{"compound": "ZrTe", "space_group": "P6_3mc", "method": "RPA@r2SCAN", "energy relative to the P-6m2 phase [meV atom⁻¹]": 612.0}
{"compound": "AuCaAs", "space_group": "P-62m", "method": "HSE", "remark": "doubtful: it includes the strain energy of another functional's geometry", "energy relative to the P-6m2 phase [meV atom⁻¹]": 12.47}